Simulation summary

Measurements on CsBaI3 (phase not stated) find a density of 4.8 g/cm³ (single crystal, Eu-doped). r2SCAN meta-GGA gives CsBaI3 [Pnma, No. 62] a lattice parameter a of 9.326 Å, a length of lattice vector b of 5.334 Å, a cell parameter along the c axis of 20.42 Å, a mass density of 4.256 g/cm^3, a nearest-neighbor distance averaged over all atoms of 3.540 Å and a minimum nearest-neighbour distance of 3.423 Å.
DFT (PBE) gives Hf substituting for Zr (site 2 of 3) in Zr10AlGaSn6 [P-31m] (5% Hf) a density of states N(E) averaged over approximately EF ± 0.4 eV of 0.643 states/eV per atom.
DFT (PBE) gives the (11-20) facet of ordered Hg0.5Zn0.5S [R3m, No. 160] (film thickness 4.0 Å) a nearest-neighbor distance averaged over all atoms of 2.336 Å, a slab thickness d between the centres of the outermost atoms of 2.581 Å and a minimum nearest-neighbour distance of 2.270 Å.
HSE06 hybrid DFT gives a Sn atom occupying a Bi lattice site (SnBi) in BiSbS2I2 [Pmc21, No. 26] (sublattice concentration 1/4) (remark: doubtful) a net spin magnetisation per cell of 0.000 Bohr magnetons and a largest single-site spin moment (m_max) of 0.000 Bohr magnetons.